Simulation summary

- LuInC3N6 (space group No. 146): LDA (remark: doubtful: it includes the strain energy of another functional's geometry) ΔE_mix vs. R32 Lu2C3N6 and R32 In2C3N6 2.932 meV/atom